Simulation summary

TiTaAlC (space group No. 187) by HSE06 (remark: doubtful: it includes the strain energy of another functional's geometry) -> formation enthalpy -0.80 eV atom⁻¹
K₂Al₂SeS₃ (space group No. 1) by LDA (remark: doubtful: it includes the strain energy of another functional's geometry) -> formation enthalpy -1.27 eV atom⁻¹
Sr₂Au₃Ga (space group No. 25) by PBEsol -> formation enthalpy -0.67 eV atom⁻¹
NaH₂I (space group No. 11) by SevenNet-0+D3(BJ) (machine-learned potential) -> formation enthalpy -0.75 eV atom⁻¹
Zr₃S₂Se₄ (space group No. 164) by optB86b-vdW -> formation enthalpy -1.49 eV atom⁻¹
Ti2IrAl5 (space group C222) by PET-OMat-S (machine-learned potential) -> formation enthalpy -0.48 eV atom⁻¹
Cd4Pb2Se3STe2 (space group C2) by r2SCAN -> formation enthalpy -0.56 eV atom⁻¹
HfTiHg (space group P4/nmm) by r2SCAN -> formation enthalpy -0.01 eV atom⁻¹
CuAg₂Pd (space group No. 139) by HSE06 -> formation enthalpy -0.07 eV atom⁻¹
CrTaF6 (space group Fm-3m) by r2SCAN+rVV10 -> formation enthalpy -2.96 eV atom⁻¹
MgAu₂Sn (space group No. 123) by BEEF-vdW -> formation enthalpy -0.27 eV atom⁻¹
Tl₂Ga₂SSe₃ (space group No. 160) by r2SCAN+D3(BJ) -> formation enthalpy -0.43 eV atom⁻¹